tetragonal Co₂PdSi₂ (P4/mbm) was studied in r2SCAN meta-GGA, where its density of states within about 0.2 eV of the Fermi level equals 0.512 states/eV per atom.

Within r2SCAN meta-GGA, orthorhombic Nb₄AgAu₃In₄ (Imm2) is found to have a density of states within about 0.4 eV of the Fermi level of 0.827 states/eV per atom and an energy of mixing from NbAuIn and NbAgIn in the P63/mmc structure of 0.255 meV/atom.